Q: What does rev-vdW-DF2 give for CF2 adsorbed on bare Nb(110) (coverage 0.81 per nm², reacted: split into CF (on Nb) and F (on Nb), 1 C-F bond opened) (remark: the same calculation in r2SCAN+rVV10 missed its lab check; other products may be lower)?
A: The reactive adsorption energy from the gas (negative if exothermic) is -5.35 eV.

Task: estimate the RPBE-D3//r2SCAN+rVV10 result for HBr adsorbed on bare α-Al2O3(1-102) (coverage 0.82 per nm², reacted: split into Br (on Al) and H (on O), 1 Br-H bond opened) (remark: not checked against measurements; other products may be lower).
Answer: reactive adsorption energy from the gas (negative if exothermic) -1.92 eV

Task: estimate the RPBE-D3//r2SCAN+rVV10 result for SiHMe3 adsorbed on bare β-Si3N4(0001) (coverage 0.67 per nm², reacted: split into SiC2H7 (on N and Si) and CH3 (on Si), 1 Si-C bond opened) (remark: not checked against measurements; the surface is metastable, as it has a lower form; other products may be lower).
Answer: reactive adsorption energy from the gas (negative if exothermic) -3.85 eV

Task: estimate the r2SCAN+rVV10 result for adsorbed WF6 on a bare monoclinic ZrO2 (001) surface (coverage 0.93 per nm², reacted: split into WOF4 (with O from the surface, on O and Zr) and 2 × F (on Zr), 2 W-F bonds opened) (remark: not checked against measurements; the surface is metastable, as it has a lower form; other products may be lower).
Answer: reactive adsorption energy from the gas (negative if exothermic) -5.39 eV